With RPA@r²SCAN, we obtain for NaIO3 [R3m] a ΔH_f of -0.9 eV/atom. As measured, NaIO3 (Pnma) has a formation enthalpy of -481.79 kJ/mol (298 K). Calculations on tetragonal CoGa2 [P4/mmm] with r2SCAN yield a ΔH_f of -0.2 eV/atom. Calculations on monoclinic Na2In2Se3Te [C2] with MS2 (remark: doubtful: it includes the strain energy of another functional's geometry) yield a ΔH_f of -0.8 eV/atom. Calculations on Cu2ZnIn2Se4S [Cm] with PBEsol+D3(BJ) (remark: doubtful: it includes the strain energy of another functional's geometry) yield a ΔH_f of -0.4 eV/atom. With LDA, we obtain for tetragonal ordered Mg0.2Cd0.8Te [I-4m2] a ΔH_f of -0.4 eV/atom. Calculations on tetragonal Zr2PdAuCu2In2 [P-4m2] with MACE-MPA-0 (machine-learned potential) yield a ΔH_f of -0.4 eV/atom. With PET-OMAD-S (machine-learned potential), we obtain for hexagonal ZnCuP [P-62m] a ΔH_f of 0.0 eV/atom. With SCAN, we obtain for tetragonal HfZrCN [P4/mmm] (remark: doubtful: it includes the strain energy of another functional's geometry) a ΔH_f of -1.6 eV/atom. With revTPSS, we obtain for ilmenite-type MgGeO3 [R-3] (remark: doubtful: it includes the strain energy of another functional's geometry) a ΔH_f of -2.2 eV/atom. Experimentally, MgGeO3 (phase not stated) has a formation enthalpy of -1208.3 kJ/mol, or -2.5046 eV/atom (298 K). Calculations on ScTi2Ga4 [I4/mmm] with AM05 yield a ΔH_f of -0.6 eV/atom. Calculations on cubic CaPdBi [F-43m] with LDA yield a ΔH_f of -0.8 eV/atom. Calculations on hexagonal Ti3SiN2 [P63/mmc] with optB88-vdW (remark: doubtful: it includes the strain energy of another functional's geometry) yield a ΔH_f of -1.6 eV/atom. With r2SCAN, we obtain for SrInAlGe2 [P3m1] a ΔH_f of -0.4 eV/atom. With r2SCAN, we obtain for cubic NiAu3Al8 [Pm-3m] a ΔH_f of -0.5 eV/atom. With PET-MAD-S 1.6 (machine-learned potential), we obtain for orthorhombic La2RhAu [Amm2] a ΔH_f of -0.8 eV/atom. Calculations on trigonal In6N5As [P31m] with SevenNet-0+D3(BJ) (machine-learned potential) yield a ΔH_f of 0.0 eV/atom.